rock salt strontium telluride
functional: PET-OMat-S+D3(BJ) (machine-learned potential)
mean lattice thermal conductivity at 300 K: 10.09 W/(m K)
mean lattice thermal conductivity at 300 K with a single isotope of each element: 10.41 W/(m K)

BeTe (space group P42/mnm)
functional: PET-MAD-S 1.6 (machine-learned potential)
mean lattice thermal conductivity at 300 K: 21.83 W/(m K)
lattice thermal conductivity across the c axis at 300 K: 17.71 W/(m K)
lattice thermal conductivity along the c axis at 300 K: 30.07 W/(m K)
mean lattice thermal conductivity at 300 K with a single isotope of each element: 25.76 W/(m K)

trigonal B2AsP (space group P3m1, no. 156), 4:4 superlattice
functional: DFT-r2SCAN
mean lattice thermal conductivity at 300 K: 316.2 W/(m K)
lattice thermal conductivity across the c axis at 300 K: 428.3 W/(m K)
lattice thermal conductivity along the c axis at 300 K: 92.11 W/(m K)
mean lattice thermal conductivity at 300 K with a single isotope of each element: 342.5 W/(m K)

In3PAs2 (space group P3m1)
functional: PET-MAD-S 1.6 (machine-learned potential)
mean lattice thermal conductivity at 300 K: 23.98 W/(m K)
lattice thermal conductivity across the c axis at 300 K: 24.11 W/(m K)
lattice thermal conductivity along the c axis at 300 K: 23.71 W/(m K)
mean lattice thermal conductivity at 300 K with a single isotope of each element: 24.02 W/(m K)

orthorhombic MgCd2Se2Te (space group Cmc2_1, no. 36)
functional: PET-OMat-S (machine-learned potential)
mean lattice thermal conductivity at 300 K: 2.728 W/(m K)
mean lattice thermal conductivity at 300 K with a single isotope of each element: 2.778 W/(m K)

trigonal Mg5CdSe6 (space group P31m, no. 157)
functional: PET-OMAD-S (machine-learned potential)
mean lattice thermal conductivity at 300 K: 5.187 W/(m K)
lattice thermal conductivity across the c axis at 300 K: 4.809 W/(m K)
lattice thermal conductivity along the c axis at 300 K: 5.944 W/(m K)
mean lattice thermal conductivity at 300 K with a single isotope of each element: 5.354 W/(m K)

trigonal BaZn2P2 (space group P-3m1, no. 164)
functional: PET-OMat-S (machine-learned potential)
mean lattice thermal conductivity at 300 K: 3.590 W/(m K)
lattice thermal conductivity across the c axis at 300 K: 3.906 W/(m K)
lattice thermal conductivity along the c axis at 300 K: 2.959 W/(m K)
mean lattice thermal conductivity at 300 K with a single isotope of each element: 3.667 W/(m K)

rhombohedral calcium nitride chloride (Ca2NCl) (space group R-3m, no. 166)
functional: PET-OMat-S+D3(BJ) (machine-learned potential)
mean lattice thermal conductivity at 300 K: 8.108 W/(m K)
lattice thermal conductivity across the c axis at 300 K: 9.766 W/(m K)
lattice thermal conductivity along the c axis at 300 K: 4.792 W/(m K)
mean lattice thermal conductivity at 300 K with a single isotope of each element: 8.485 W/(m K)